Computed values

* Ho$_4$As$_3$S (space group I4/mmm): DFT (r2SCAN) average volume per atom 23.2 A^3/atom